Computed values

## Ga3PAsSb (Cm), (010) surface, 8.2 Å film
PBE+D3(BJ) results
electron affinity: 3.91 eV

## WSSe (P-3m1), atomically thin sheet, 2 layers
HSE06@PBE results
electron affinity: 3.04 eV

## InGaS2 (R3m), sheet, 3 layers
r2SCAN+D4 results
remark: doubtful
electron affinity: 5.00 eV

## Cd2SnO4, slab cut parallel to the (010) plane, about 10 Å thick, with Ge for the outermost Cd
PBE results
electron affinity: 4.43 eV